Formula	Symmetry	System	Theory	Remark	Result
antiperovskite La3InC	-	geometry optimized at the r²SCAN level	DFT-r2SCAN	-	product ρλ of resistivity and mean free path (constant mean free path) 38.0 ×10⁻¹⁶ Ω m²
antiperovskite Y3InC	-	geometry optimized at the r²SCAN level	r2SCAN with spin–orbit coupling	its Fermi surface is small, so slight doping could change this greatly	product ρλ of resistivity and mean free path (constant mean free path) 297 ×10⁻¹⁶ Ω m²
LuNiPb	P-62m, #189	geometry optimized at the r²SCAN level	DFT-PBEsol	-	product ρλ of resistivity and mean free path (constant mean free path, along a) 47.6 ×10⁻¹⁶ Ω m²; product ρλ of resistivity and mean free path (constant mean free path, along c) 11.0 ×10⁻¹⁶ Ω m²; product ρλ of resistivity and mean free path (constant mean free path, from the conductivity's mean over directions) 22.5 ×10⁻¹⁶ Ω m²
LuCu2	Imma, #74	crystal structure from r²SCAN, cell edges a, b, c in order of increasing length	r2SCAN with spin–orbit coupling	-	product ρλ of resistivity and mean free path (constant mean free path, along a) 8.30 ×10⁻¹⁶ Ω m²; product ρλ of resistivity and mean free path (constant mean free path, along b) 14.8 ×10⁻¹⁶ Ω m²; product ρλ of resistivity and mean free path (constant mean free path, along c) 15.9 ×10⁻¹⁶ Ω m²; product ρλ of resistivity and mean free path (constant mean free path, from the conductivity's mean over directions) 12.0 ×10⁻¹⁶ Ω m²
TiNi2Cu	Pmmn, #59	axes labelled so that a is shorter than b	r2SCAN with spin–orbit coupling	not checked against measurements	product ρλ of resistivity and mean free path (constant mean free path, along a) 9.05 ×10⁻¹⁶ Ω m²; product ρλ of resistivity and mean free path (constant mean free path, along b) 10.2 ×10⁻¹⁶ Ω m²; product ρλ of resistivity and mean free path (constant mean free path, along c) 22.1 ×10⁻¹⁶ Ω m²; product ρλ of resistivity and mean free path (constant mean free path, averaged over directions) 11.8 ×10⁻¹⁶ Ω m²
NbNiTe5	Cmcm, #63	crystal structure from r²SCAN, cell edges a, b, c in order of increasing length	DFT-PBEsol	without dispersion, so weakly bound layers or chains may lie too far apart	product ρλ of resistivity and mean free path (constant mean free path, along a) 21.5 ×10⁻¹⁶ Ω m²; product ρλ of resistivity and mean free path (constant mean free path, along b) 160 ×10⁻¹⁶ Ω m²; product ρλ of resistivity and mean free path (constant mean free path, along c) 30.8 ×10⁻¹⁶ Ω m²; product ρλ of resistivity and mean free path (constant mean free path, from the conductivity's mean over directions) 35.2 ×10⁻¹⁶ Ω m²
NiAs-type PtBi	P63/mmc	-	DFT-r2SCAN	not checked against measurements	product ρλ of resistivity and mean free path (constant mean free path, along a) 9.00 ×10⁻¹⁶ Ω m²; product ρλ of resistivity and mean free path (constant mean free path, along c) 12.4 ×10⁻¹⁶ Ω m²; product ρλ of resistivity and mean free path (constant mean free path, averaged over directions) 9.91 ×10⁻¹⁶ Ω m²
YPdSi	Pmmn, #59	r2SCAN cell and atomic positions, with b > c > a	LAK	-	product ρλ of resistivity and mean free path (constant mean free path, along a) 17.3 ×10⁻¹⁶ Ω m²; product ρλ of resistivity and mean free path (constant mean free path, along b) 28.6 ×10⁻¹⁶ Ω m²; product ρλ of resistivity and mean free path (constant mean free path, along c) 42.8 ×10⁻¹⁶ Ω m²; product ρλ of resistivity and mean free path (constant mean free path, from the conductivity's mean over directions) 25.9 ×10⁻¹⁶ Ω m²
Cr5B3	I4/mcm, #140	geometry optimized at the r²SCAN level	DFT-HSE06	-	product ρλ of resistivity and mean free path (constant mean free path, along a) 9.99 ×10⁻¹⁶ Ω m²; product ρλ of resistivity and mean free path (constant mean free path, along c) 8.12 ×10⁻¹⁶ Ω m²; product ρλ of resistivity and mean free path (constant mean free path, from the conductivity's mean over directions) 9.27 ×10⁻¹⁶ Ω m²
BaCuN	C2/c, #15	r²SCAN geometry, b < c < a setting	DFT-PBEsol	its Fermi surface is small, so slight doping could change this greatly; it has a gap, or nearly one, in some functional, so may be no metal	product ρλ of resistivity and mean free path (constant mean free path, from the conductivity's mean over directions) 640 ×10⁻¹⁶ Ω m²
NbRhP	Pnma, #62	crystal structure from r2SCAN, cell edges b, a, c in order of increasing length	DFT-r2SCAN	-	product ρλ of resistivity and mean free path (constant mean free path, along a) 18.0 ×10⁻¹⁶ Ω m²; product ρλ of resistivity and mean free path (constant mean free path, along b) 13.8 ×10⁻¹⁶ Ω m²; product ρλ of resistivity and mean free path (constant mean free path, along c) 17.9 ×10⁻¹⁶ Ω m²; product ρλ of resistivity and mean free path (constant mean free path, from the conductivity's mean over directions) 16.3 ×10⁻¹⁶ Ω m²
Mg3Pt	P6_3/mmc, #194	geometry optimized at the r²SCAN level	DFT-PBEsol	-	product ρλ of resistivity and mean free path (constant mean free path, along a) 11.2 ×10⁻¹⁶ Ω m²; product ρλ of resistivity and mean free path (constant mean free path, along c) 10.5 ×10⁻¹⁶ Ω m²; product ρλ of resistivity and mean free path (constant mean free path, from the conductivity's mean over directions) 11.0 ×10⁻¹⁶ Ω m²
LaOsGe3	I4mm, #107	geometry optimized at the r²SCAN level	DFT-HSE06	-	product ρλ of resistivity and mean free path (constant mean free path, along a) 26.7 ×10⁻¹⁶ Ω m²; product ρλ of resistivity and mean free path (constant mean free path, along c) 14.0 ×10⁻¹⁶ Ω m²; product ρλ of resistivity and mean free path (constant mean free path, from the conductivity's mean over directions) 20.5 ×10⁻¹⁶ Ω m²
LaMgAg	P-62m, #189	geometry optimized at the r²SCAN level	DFT-PBEsol	-	product ρλ of resistivity and mean free path (constant mean free path, along a) 21.6 ×10⁻¹⁶ Ω m²; product ρλ of resistivity and mean free path (constant mean free path, along c) 11.7 ×10⁻¹⁶ Ω m²; product ρλ of resistivity and mean free path (constant mean free path, from the conductivity's mean over directions) 16.8 ×10⁻¹⁶ Ω m²
LuPtSi	Pnma, #62	crystal structure from r2SCAN, cell edges b, a, c in order of increasing length	LAK	-	product ρλ of resistivity and mean free path (constant mean free path, along a) 23.7 ×10⁻¹⁶ Ω m²; product ρλ of resistivity and mean free path (constant mean free path, along b) 10.5 ×10⁻¹⁶ Ω m²; product ρλ of resistivity and mean free path (constant mean free path, along c) 26.6 ×10⁻¹⁶ Ω m²; product ρλ of resistivity and mean free path (constant mean free path, from the conductivity's mean over directions) 17.2 ×10⁻¹⁶ Ω m²
ZrCo3B2	P6/mmm, #191	-	r2SCAN with spin–orbit coupling	not checked against measurements; the phonons aren't converged; the lattice has imaginary phonons at 295 K in one or more functionals	product ρλ of resistivity and mean free path (constant mean free path, along a) 22.9 ×10⁻¹⁶ Ω m²; product ρλ of resistivity and mean free path (constant mean free path, along c) 5.04 ×10⁻¹⁶ Ω m²; product ρλ of resistivity and mean free path (constant mean free path, averaged over directions) 10.5 ×10⁻¹⁶ Ω m²
YNi2Si2	I4/mmm	r2SCAN structure	DFT-HSE06	-	product ρλ of resistivity and mean free path (constant mean free path, along a) 12.0 ×10⁻¹⁶ Ω m²; product ρλ of resistivity and mean free path (constant mean free path, along c) 7.87 ×10⁻¹⁶ Ω m²; product ρλ of resistivity and mean free path (constant mean free path, from the conductivity's mean over directions) 10.2 ×10⁻¹⁶ Ω m²
MgAg2In	Fm-3m, #225	-	LAK	not checked against measurements; the lattice has imaginary phonons at 295 K in one or more functionals	product ρλ of resistivity and mean free path (constant mean free path) 12.3 ×10⁻¹⁶ Ω m²
A15 Mo3Os	-	geometry optimized at the r²SCAN level	r2SCAN with spin–orbit coupling	-	product ρλ of resistivity and mean free path (constant mean free path) 9.25 ×10⁻¹⁶ Ω m²
CsCl-type MgAg	-	-	DFT-HSE06	not checked against measurements	product ρλ of resistivity and mean free path (constant mean free path) 9.17 ×10⁻¹⁶ Ω m²
HfOs	Pm-3m, #221	geometry optimized at the r²SCAN level	r2SCAN with spin–orbit coupling	-	product ρλ of resistivity and mean free path (constant mean free path) 31.0 ×10⁻¹⁶ Ω m²
Ni2VGa	Fm-3m, #225	geometry optimized at the r²SCAN level	LAK	the lattice has imaginary phonons at 295 K in one or more functionals	product ρλ of resistivity and mean free path (constant mean free path) 11.1 ×10⁻¹⁶ Ω m²
LaRhAs	I4_1md, #109	geometry optimized at the r²SCAN level	DFT-PBEsol	-	product ρλ of resistivity and mean free path (constant mean free path, along a) 19.1 ×10⁻¹⁶ Ω m²; product ρλ of resistivity and mean free path (constant mean free path, along c) 30.2 ×10⁻¹⁶ Ω m²; product ρλ of resistivity and mean free path (constant mean free path, from the conductivity's mean over directions) 21.8 ×10⁻¹⁶ Ω m²
Zr5Sb3As	P6_3/mcm, #193	geometry optimized at the r²SCAN level	DFT-HSE06	-	product ρλ of resistivity and mean free path (constant mean free path, along a) 21.3 ×10⁻¹⁶ Ω m²; product ρλ of resistivity and mean free path (constant mean free path, along c) 13.9 ×10⁻¹⁶ Ω m²; product ρλ of resistivity and mean free path (constant mean free path, from the conductivity's mean over directions) 18.1 ×10⁻¹⁶ Ω m²